First-principles data

Q: What does DFT-LDA give for the Ba-Rh-Cd compound BaRh$_2$Cd (R-3m)?
A: The E$_{form}$ is -0.13 eV/atom.

Task: estimate the GGA-PBEsol result for layered LiMoO2 (R-3m).
Answer: lowest ω$_{opt}$(Γ) (< 0 if imaginary) 262.2 cm⁻¹

Q: What does N12-SX give for Hg$_5$S$_4$Se (Cm)?
A: The calculated smallest valence-to-conduction band gap at the same k-point is 0.193 eV.

Task: estimate the GGA-PBEsol result for the Hf-Nb-W-In compound Hf$_6$Nb$_2$WIn$_3$ (Cmmm).
Answer: E$_{form}$ -0.16 eV/atom

Q: What does GGA-PBEsol give for Li$_2$CaMgBr$_4$Cl$_2$ (P1) (+1% [010] uniaxial strain)?
A: The energy relative to the unstrained structure is 0.254 meV/atom and the uniaxial stress (tension positive) is 0.338 GPa.

Task: estimate the OFR2 result for Sr2PdAl2Ga (P-6m2).
Answer: V/N 25.4 Å3/atom

Q: What does GGA-PBEsol give for Th2N2Se (P-3m1) (-2% uniaxial strain along [1-100])?
A: The V/N is 19.6 Å3/atom.

Q: What does CAM-B3LYP give for the gallium aluminum phosphide Ga$_3$AlP$_4$ (P-43m)?
A: The calculated smallest valence-to-conduction band gap at the same k-point is 5.009 eV.